Q: What does HSE06 hybrid DFT give for a (10-11) slab of Ba4Au3 (about 9 Å thick)?
A: The calculated energy band gap is 0.0 eV.

Task: estimate the r2SCAN meta-GGA result for the (100) surface of tetragonal SrPdNiSb2 (P4/nmm) (9.0 Å film).
Answer: calculated energy band gap 0.0 eV

Q: What does WC give for the (110) surface of tetragonal Sc2RhPd (P4/mmm) (11.3 Å film)?
A: The calculated energy band gap is 0.0 eV.

Task: estimate the HSE03 result for the (11-20) surface of SrRhO6At (P312) (5.4 Å film).
Answer: calculated energy band gap 2.2 eV

Q: What does GGA-PBEsol give for the (11-20) surface of trigonal Mn2Rh3Sb (P-3m1) (8.7 Å film)?
A: The calculated energy band gap is 0.0 eV.

Task: estimate the HSE06 hybrid DFT result for the (10-10) surface of rhombohedral NaN3 (R-3m) (6.3 Å film).
Answer: calculated energy band gap 3.6 eV

Task: estimate the HSE06 hybrid DFT result for the (010) surface of monoclinic CdZn4Se2Te3 (Cm) (8.5 Å film).
Answer: calculated energy band gap 2.6 eV

Q: What does HSEsol give for a (11-20) slab of ScCuO2 (about 10 Å thick, with Y for the outermost Sc)?
A: The calculated energy band gap is 2.9 eV.

Task: estimate the HISS result for the (100) surface of monoclinic Ga4AlN3P2 (C2) (15.4 Å film).
Answer: calculated energy band gap 1.5 eV

Task: estimate the GGA-PBEsol result for the (10-11) surface of rhombohedral V7Co6 (R-3m) (4.0 Å film).
Answer: calculated energy band gap 0.0 eV

Q: What does HSE06 hybrid DFT give for the (110) surface of Ru3RhAl4 (P4/mmm) (8.4 Å film)?
A: The calculated energy band gap is 0.0 eV.

Q: What does HSE06 hybrid DFT give for monoclinic Tl6Cd2BiSb (Pm)?
A: The calculated energy band gap is 0.0 eV.

Q: What does HSE06 hybrid DFT give for the (11-20) surface of rhombohedral BaSrPdAl (R3m) (8.8 Å film)?
A: The calculated energy band gap is 0.0 eV.

Task: estimate the r²SCAN+rVV10 result for orthorhombic Rh6NiPt (Cmmm).
Answer: calculated energy band gap 0.0 eV

Q: What does HSE06 hybrid DFT give for hexagonal Pd3Cd (P6_3/mmc)?
A: The calculated energy band gap is 0.0 eV.

Q: What does DFT-LDA give for monoclinic ordered Zr0.5Ti0.5Ag4 (C2/m)?
A: The calculated energy band gap is 0.0 eV.

Task: estimate the HSE06 hybrid DFT result for the (001) surface of monoclinic Sc2NO (C2/c) (4.4 Å film).
Answer: calculated energy band gap 0.0 eV

Q: What does RS-DDH give for Li3Ba2TaN4 (C2/c)?
A: The calculated energy band gap is 3.7 eV.

Q: What does evGW0@PBEsol give for rhombohedral LaTlSeTe (R3m)?
A: The calculated energy band gap is 2.0 eV.

Q: What does TASK give for tetragonal ordered Mg0.5Hg0.5Se (I-42d)?
A: The calculated energy band gap is 2.0 eV.

Task: estimate the WC result for rhombohedral Cs2RbAg3As2 (R-3m).
Answer: calculated energy band gap 1.4 eV

Task: estimate the HSE06 hybrid DFT result for CuIn3P2S2 (P-4m2).
Answer: calculated energy band gap 1.1 eV

Task: estimate the HSE06 hybrid DFT result for the (10-10) surface of hexagonal Au5Al (P-62m) (12.9 Å film).
Answer: calculated energy band gap 0.0 eV

Q: What does HSE06 hybrid DFT give for the (10-10) surface of hexagonal FeCoSi (P-62m) (20.3 Å film)?
A: The calculated energy band gap is 0.0 eV.